| compound | space group | case | functional | result | observed |
|---|---|---|---|---|---|
| NbO₅Ta | Pmm2 | ε_biax = -2% in the (100) plane | DFT-PBE | lattice constant a 3.914 Å; lattice constant b 12.80 Å; lattice constant c 3.873 Å; density 6.055 g/cm³; mean distance to the nearest neighbour 1.898 Å; shortest distance from Nb to its first shell of neighbours 1.803 Å | - |
| ordered Ta₀.₅Nb₀.₅O₂ | P2₁/c | ε_biax = -1% in the (010) plane | DFT (r2SCAN) | lattice constant a 5.672 Å; lattice constant b 5.012 Å; lattice constant c 5.670 Å; density 8.004 g/cm³; mean distance to the nearest neighbour 2.000 Å; shortest distance from O to its first shell of neighbours 1.997 Å | - |
| BiFe₂O₆Ti | R3 | - | DFT-PBE | lattice constant a 5.334 Å; lattice constant c 14.36 Å; density 6.543 g/cm³; mean distance to the nearest neighbour 1.998 Å | - |
| FeGaMgO₄ | Ccc2 | - | PBE+U | lattice constant a 8.564 Å; lattice constant b 16.27 Å; lattice constant c 5.427 Å | - |
| AgAuCu2In8 | P422 | - | DFT-PBEsol | lattice constant a 6.731 Å; lattice constant c 5.420 Å; density 9.133 g/cm³; mean distance to the nearest neighbour 2.821 Å | - |
| CoGa₃Sm₈ | P6₃mc | - | DFT-PBE | lattice constant a 10.28 Å; lattice constant c 7.037 Å | - |
| TiPt2Se6 | P-3m1 | +2.4% biaxial strain in the (0001) plane | PBE+D3(BJ) | lattice constant a 3.775 Å; lattice constant c 15.26 Å; density 8.039 g/cm³; mean distance to the nearest neighbour 2.553 Å; shortest distance from Ti to its first shell of neighbours 2.610 Å; longest distance from Ti to its first shell of neighbours 2.610 Å | - |
| ordered PbZr₀.₅Ti₀.₅O₃ | P4/mmm | - | DFT-PBE | lattice constant a 4.101 Å; lattice constant c 8.114 Å; density 7.903 g/cm³; mean distance to the nearest neighbour 2.163 Å | - |
| Ge₂NiPt | P2₁/c | ε_[001] = -3.6%, uniaxial | DFT-PBEsol | lattice constant a 7.244 Å; lattice constant b 5.996 Å; lattice constant c 5.354 Å; density 11.40 g/cm³; mean distance to the nearest neighbour 2.376 Å; shortest distance from Ni to its first shell of neighbours 2.345 Å | - |
| PdPbBi | I4mm | - | PBE+D3(BJ) | lattice constant a 3.363 Å; lattice constant c 12.73 Å; density 12.06 g/cm³; mean distance to the nearest neighbour 2.948 Å; shortest distance from Bi to its first shell of neighbours 2.919 Å; longest distance from Bi to its first shell of neighbours 2.919 Å | - |
| Ge3Si | P-3m1 | +2% biaxial strain in the (11-20) plane | DFT (LDA) | lattice constant a 3.975 Å; lattice constant c 13.20 Å; density 4.588 g/cm³; mean distance to the nearest neighbour 2.422 Å; shortest distance from Ge to its first shell of neighbours 2.412 Å; longest distance from Ge to its first shell of neighbours 2.488 Å | - |
| ordered Hf₀.₂₅Zr₀.₅Ti₀.₂₅Si | Pm | - | DFT-PBEsol | lattice constant a 5.195 Å; lattice constant b 3.735 Å; lattice constant c 6.811 Å; density 6.549 g/cm³; mean distance to the nearest neighbour 2.555 Å; β of the conventional cell 90.50 ° | - |
| CrHfN₃Ti | P3m1 | ε_biax = -1% in the (0001) plane | DFT-PBE | lattice constant a 3.062 Å; lattice constant c 7.338 Å; density 8.929 g/cm³; mean distance to the nearest neighbour 2.126 Å; shortest distance from Ti to its first shell of neighbours 2.139 Å; longest distance from Ti to its first shell of neighbours 2.160 Å | - |
| wurtzite CdTe | P63mc | - | DFT (r2SCAN) | lattice constant a 4.632 Å; lattice constant c 7.597 Å; density 5.647 g/cm³; mean distance to the nearest neighbour 2.840 Å | a = 4.58, c = 7.5 Å (wurtzite), density 5.9 g/cm³ (wurtzite, 300 K) |
| La₂NiSb₄Zn | P-4m2 | ε_biax = -0.8% in the (110) plane | DFT-PBEsol | lattice constant a 4.316 Å; lattice constant c 10.24 Å; density 7.738 g/cm³; mean distance to the nearest neighbour 2.883 Å; shortest distance from Ni to its first shell of neighbours 2.654 Å; longest distance from Ni to its first shell of neighbours 2.654 Å | - |
| AlCoLa₂O₆ | P4/mmm | pressure: 4 GPa | DFT-PBE | lattice constant a 5.349 Å; lattice constant c 3.790 Å; density 7.039 g/cm³; mean distance to the nearest neighbour 2.045 Å; mean distance from the Co site to its 6 nearest neighbours 1.898 Å | - |
| NiSi₄TiZr₂ | Pm | ε_biax = -4.5% in the (100) plane | DFT-PBE | lattice constant a 5.422 Å; lattice constant b 3.587 Å; lattice constant c 6.167 Å; density 5.576 g/cm³; mean distance to the nearest neighbour 2.480 Å; shortest distance from Ni to its first shell of neighbours 2.386 Å | - |
| O₂Sn | P3₂21 | - | DFT-PBE | lattice constant a 5.466 Å; lattice constant c 6.381 Å; density 4.547 g/cm³; mean distance to the nearest neighbour 1.971 Å | O2Sn (cassiterite, P42/mnm): density 6.99 g/cm³ (pure material) |
| InLiMn₂Te₄ | I-42m | - | DFT-PBE | lattice constant a 6.364 Å; lattice constant c 12.68 Å; density 4.797 g/cm³; mean distance to the nearest neighbour 2.731 Å | - |
| ordered In₀.₈Al₀.₂P₀.₆Sb₀.₄ | Cm | - | DFT-PBEsol | lattice constant a 22.33 Å; lattice constant b 4.262 Å; lattice constant c 6.002 Å; density 4.962 g/cm³; mean distance to the nearest neighbour 2.537 Å; β of the conventional cell 105.4 ° | - |
| MoSe₈TaTi₂ | Pmm2 | ε_biax = +1.2% in the (010) plane | rev-vdW-DF2 | lattice constant a 3.467 Å; lattice constant b 12.63 Å; lattice constant c 6.014 Å; density 6.333 g/cm³; mean distance to the nearest neighbour 2.576 Å; shortest distance from Se to its first shell of neighbours 2.573 Å | - |
| PdS₃SeW | P3m1 | - | rev-vdW-DF2 | lattice constant a 3.388 Å; lattice constant c 11.47 Å; density 6.777 g/cm³; mean distance to the nearest neighbour 2.432 Å; shortest distance from W to its first shell of neighbours 2.450 Å; longest distance from W to its first shell of neighbours 2.453 Å | - |
| ordered Cd₀.₅Hg₀.₅S | P-4m2 | ε_[110] = +2%, uniaxial | DFT-PBEsol | lattice constant a 4.174 Å; lattice constant c 5.793 Å; density 6.207 g/cm³; mean distance to the nearest neighbour 2.535 Å; shortest distance from Cd to its first shell of neighbours 2.530 Å; longest distance from Cd to its first shell of neighbours 2.530 Å | - |
| Br₂FeNiP₂ | Pm | - | DFT-PBEsol | lattice constant a 5.276 Å; lattice constant b 3.387 Å; lattice constant c 5.610 Å; density 5.580 g/cm³; mean distance to the nearest neighbour 2.254 Å; β of the conventional cell 93.21 ° | - |